DFT results

(0001)-oriented rhombohedral Fe2 O3 surface in #167, film thickness 8.9 Å by WC -> WF 3.36 eV; vs measured: work function = 5.4 eV (α, single crystal, (0001) face, polished and annealed)
WMoTe4 in Cm by r2SCAN+rVV10 -> lattice parameter a 14.40 Å, lattice parameter b 3.545 Å, length of lattice vector c 6.142 Å, D_calc 8.454 g cm⁻³, mean nearest-neighbour (NN) spacing 2.721 Å, conventional unit-cell parameter β 98.17 deg